Simulation summary

(100) Cu2 Si2 Yb1 surface (I4/mmm), 5.9 Å film by hybrid DFT (HSE06) (remark: doubtful: it includes the strain energy of another functional's geometry) => surface energy 1.43 J/m²
VPdAu (I4mm), (110) surface, 9.7 Å film by HSEsol (remark: doubtful: it includes the strain energy of another functional's geometry) => surface energy 1.84 J/m²
(001) B3 Ta1 V1 surface (Cmcm), 4.6 Å film by hybrid DFT (HSE06) (remark: doubtful: it includes the strain energy of another functional's geometry) => surface energy 3.54 J/m²
(100) Br1 N1 Zn2 surface (Pna21), 6.2 Å film by DFT (PBEsol) => surface energy 0.51 J/m²
(100) In5 Nb2 surface (P4/mbm), 10.0 Å film by DFT (r2SCAN) => surface energy 1.36 J/m²
(100) Ca1 Cu1 Mg1 surface (P4/nmm), 12.7 Å film by r2SCAN+D3(BJ) => surface energy 0.97 J/m²
(111) B1 Nb2 Ru6 surface (Fm-3m), 4.5 Å film by PET-OMat-S (machine-learned potential) => surface energy 2.27 J/m²
(001) Ca1 Mg3 Zn1 surface (P21/m), 7.8 Å film by hybrid DFT (HSE06) (remark: doubtful: it includes the strain energy of another functional's geometry) => surface energy 0.66 J/m²